Ca2BiHfO6 (space group R3); r2SCAN meta-GGA; electrons per atom (filled shells, O 2p): 5.1; band centre from the valence band top (filled shells, O 2p): -2.93 eV
CaI3Li (space group P21/m); r2SCAN+rVV10 shifted to the HSE06 gap; refractive index at 589 nm (along a): 1.92; refractive index at 589 nm (perpendicular to the ab plane): 1.93; refractive index at 589 nm (along b): 1.94